Computed values

With DFT-r2SCAN, we obtain for a (001) slab of RuCuO4 (No. 14) (slab thickness = 10.3 Å) a work function of 5.99 eV.
With PET-OMat-S (machine-learned potential), we obtain for ordered Hf0.5Ti0.5Zr4In (No. 12) a transverse speed of sound in a polycrystal of 1.976 km/s and an elastic Debye temperature of 235.1 K.
Calculations on Mo substituting for Sb in Sc2SbO2 (I4/mmm) (1 in 5) with DFT (LDA) yield a density of states within about 0.4 eV of the Fermi level of 0.407 states/eV per atom, a net spin moment of the cell of 0.000 μB and a largest spin moment on one atom of 0.000 μB.
Calculations on a substitutional Ba impurity at the Rb site in ordered Cs0.5Rb0.5BrF (No. 107) (site fraction 1/5) with PET-OMat-S+D3(BJ) (machine-learned potential) yield a substitution energy of -2.77 eV.
With DFT-PBEsol, we obtain for Al substituting for Cd (next to 4 S) in Pb3Cd3S4Se2 (Cm) (1 in 9) a substitution energy of -0.49 eV.
Calculations on a substitutional vanadium impurity at the Si site in Fe3Si (No. 225) (site fraction 1/8) with r2SCAN+rVV10 (remark: doubtful) yield a substitution energy of 0.45 eV.
Calculations on a substitutional Au impurity at the Mg site in double perovskite Ba2MgMoO6 (site fraction 1/4) with DFT-HSE06 yield a calculated gap between filled and empty levels of 0.000 eV.
With DFT-HSE06, we obtain for Hf3ZrCo4Ni4In4 (P-43m) a calculated band gap of 0.00 eV.
With optB88-vdW, we obtain for Ag8In2Ga (No. 12) (remark: doubtful: it includes the strain energy of another functional's geometry) an energy of mixing from Ag8In3 and Ag8Ga3 in the C2/m structure of 3.831 meV/atom.
With DFT-HSE06, we obtain for the (100) surface of Y3CuO (Cmcm) (7.1 Å film) a calculated band gap of 0.00 eV.
With DFT-HSE06, we obtain for a neutral Na interstitial in CsNaHgS2 (No. 12) (cell size N_atoms = 30) a calculated widest gap near the Fermi level of 3.183 eV and a calculated gap between filled and empty levels of 0.000 eV.
Calculations on a substitutional P impurity at the Bi site in Pd3AuBi2Sb6 (No. 148) (site fraction 1/8) with DFT-HSE06 (remark: doubtful: it includes the strain energy of another functional's geometry) yield a substitution energy of 0.17 eV.
Calculations on N substituting for C (site 2 of 3) in TiTa2V3C3 (P3m1) (16.7% N) with PBEsol+DMFT yield a largest lasting moment of a d shell in the paramagnet of 0.218 μB and a largest instantaneous moment of a d shell of 1.863 μB.
With DFT-HSE06, we obtain for P substituting for N (next to 2 Si) in Mg2SnSiN4 (P2221) (6.25% P) a calculated widest gap near the Fermi level of 2.049 eV and a calculated gap between filled and empty levels of 2.049 eV.
Calculations on a (100) slab of HfMoO4 (No. 65) (slab thickness = 10.0 Å) with DFT-r2SCAN yield a net magnetic moment of 0.33 μB/atom.
With r2SCAN+SOC, we obtain for a substitutional Ca impurity at the Ba site in BaIrCu (No. 12) (site fraction 1/12) (remark: doubtful: it includes the strain energy of another functional's geometry) a substitution energy of -0.12 eV.